DFT results

* In3GaTe2Se2 (P3m1), Pb substituting for In (next to 1 In and 3 Te), 1 in 12: r²SCAN+rVV10 (remark: doubtful: the moment doesn't fit the electron count, so bands are partly filled on this k-mesh) computed gap between filled and empty levels 0.000 eV
* MoSnS$_{4}$ (P$\bar{6}$m2, #187), neutral vacant S site ($\mathrm{Va_{S}}$) (next to 3 Mo), 24-atom simulation cell, +2.4% equibiaxial strain parallel to (0001): LDA computed gap between filled and empty levels 0.000 eV
* AlB$_{2}$N$_{3}$ (Imm2, #44), N-site C ($\mathrm{C_{N}}$) (4-fold site), 1 of 15 replaced: PBE0@PBE computed gap between filled and empty levels 2.514 eV, net spin moment of the cell 1 μB, largest spin moment on one atom 0.204 μB
* PdHfSi (Pnma, #62): LDA computed gap between filled and empty levels 0.000 eV
* omeiite (OsAs2) (Pnnm), C substituting for As, 1 in 16: r²SCAN computed gap between filled and empty levels 0.000 eV
* ordered Sn$_{0.125}$Si$_{0.875}$C (F$\bar{4}$3m, #216), C-site As ($\mathrm{As_{C}}$) (next to 4 Si), 12.5% As doping: r²SCAN computed gap between filled and empty levels 0.000 eV
* aluminum nitride (F$\bar{4}$3m, #216), neutral interstitial N ($\mathrm{N_{i}}$), 54-atom host supercell: HSE06@PBE computed gap between filled and empty levels 2.405 eV, largest spin moment on one atom 0.239 μB
* Mo2S3Se (P-3m1), Bi substituting for Se, 1 in 6: PBE+D3(BJ) computed gap between filled and empty levels 0.000 eV
* Al2NP (R3m): vdW-DF2 computed gap between filled and empty levels 0.000 eV
* ordered Al$_{0.25}$In$_{0.75}$P$_{0.5}$As$_{0.25}$Sb$_{0.25}$ (Pm, #6): MS2 computed gap between filled and empty levels 0.022 eV
* Ga$_{2}$NP (P3m1, #156), neutral N-on-P antisite defect ($\mathrm{N_{P}}$) (site 2 of 3), 36-atom host supercell: revPBE+D3(BJ) computed gap between filled and empty levels 0.000 eV
* LiScTe4 (P21/c), Bi substituting for Te (next to 1 Li, 2 Sc and 1 Te), 1 in 16: GGA-PBE (remark: doubtful: the moment doesn't fit the electron count, so bands are partly filled on this k-mesh) computed gap between filled and empty levels 0.000 eV
* Ga$_{4}$In$_{2}$As$_{5}$Sb (P3m1, #156), As-site Si ($\mathrm{Si_{As}}$) (site 3 of 5), 6.67% Si doping: r²SCAN (remark: doubtful: the moment doesn't fit the electron count, so bands are partly filled on this k-mesh) computed gap between filled and empty levels 0.000 eV
* W2Mo2S7Te (P3m1), neutral S vacancy (site 1 of 7), 36-atom cell: PBE+D3(BJ) computed gap between filled and empty levels 0.000 eV
* trigonal Te (P3221): r²SCAN+D3(BJ) computed gap between filled and empty levels 0.126 eV
* ordered Sn$_{0.25}$Si$_{0.75}$ (R3, #146), neutral vacant Sn site ($\mathrm{Va_{Sn}}$) (site 3 of 3), 24-atom host supercell: LAK computed gap between filled and empty levels 0.000 eV
* SnSi$_{5}$Ge$_{6}$ (P3m1, #156), Sn-site Bi ($\mathrm{Bi_{Sn}}$), 1 of 4 replaced: GFN1-xTB (tight binding) computed gap between filled and empty levels 0.000 eV
* InGaPSb (P3m1), neutral Sb-on-P antisite, under -2.4% of biaxial strain in the (0001) plane (on the ordered crystal's own axes), 36-atom cell: GGA-PBE computed gap between filled and empty levels 0.000 eV
* HfZrSe4 (P-3m1): LDA computed gap between filled and empty levels 0.036 eV
* Ge5Si3 (P3m1), neutral Si vacancy (site 2 of 3), 32-atom cell: mBJ computed gap between filled and empty levels 0.000 eV
* Ge3Si (P-4m2): GFN1-xTB (tight binding) computed gap between filled and empty levels 0.200 eV
* Zn$_{5}$CdSe$_{3}$Te$_{3}$ (P3m1, #156), Se-site Br ($\mathrm{Br_{Se}}$) (site 1 of 3), 1 of 9 replaced: GGA-PBEsol computed gap between filled and empty levels 0.000 eV
* Ga$_{2}$CuInO$_{4}$ (P$\bar{6}$m2, #187), neutral Cu-on-Ga antisite defect ($\mathrm{Cu_{Ga}}$), 32-atom host supercell: GGA-PBEsol (remark: doubtful: the moment doesn't fit the electron count, so bands are partly filled on this k-mesh) computed gap between filled and empty levels 0.000 eV
* GaIn3N4 (P3m1): GGA-PBE computed gap between filled and empty levels 0.000 eV
* ordered Ga$_{0.5}$Al$_{0.5}$As$_{0.375}$Sb$_{0.625}$ (P1, #1), Ga-site Zn ($\mathrm{Zn_{Ga}}$) (site 1 of 4), 1 of 8 replaced: GGA-PBE computed gap between filled and empty levels 0.000 eV
* gamma-Ge3N4 (Fd-3m), neutral Ge vacancy (4-fold site), 28-atom cell: PBE0@PBE computed gap between filled and empty levels 1.782 eV
* PdPtSe$_{4}$ (P2$_{1}$/c, #14): rev-vdW-DF2 computed gap between filled and empty levels 0.000 eV
* Mo$_{2}$WSi$_{6}$ (C222, #21), Si-site Al ($\mathrm{Al_{Si}}$) (next to 2 Mo, 5 Si and 3 W), 16.7% Al doping: GGA-PBEsol computed gap between filled and empty levels 0.000 eV
* GaIn$_{2}$AsSb$_{2}$ (Imm2, #44), In-site Cd ($\mathrm{Cd_{In}}$), 10% Cd doping: LDA computed gap between filled and empty levels 0.000 eV
* GeBiSb$_{3}$Te$_{7}$ (P3m1, #156), neutral Sb-on-Te antisite defect ($\mathrm{Sb_{Te}}$) (site 7 of 7), 36-atom host supercell: LDA computed gap between filled and empty levels 0.000 eV
* cubic SrTiO3 (Pm-3m), Ni substituting for Ti, 1 in 8: r²SCAN+rVV10 computed gap between filled and empty levels 0.636 eV
* AuCa$_{2}$N (P2$_{1}$/m, #11), N-site O ($\mathrm{O_{N}}$), 1 of 8 replaced: PBEsol+D3 computed gap between filled and empty levels 0.000 eV